V_La in hexagonal lanthanum sesquioxide (charge 0, spin 1/2, about C1 symmetry, nucleus: La with 7 O at 2.28 to 2.81 Å, 4.03 Å from the atom with the most spin) was studied in HSE (remark: a lower, rearranged state exists; the state is in doubt; the isotropic part lacks core polarization), where its isotropic HFCC for lanthanum-139 equals -3.50 MHz and its b(¹³⁹La) (A∥ = a_iso + 2b) equals 0.55 MHz.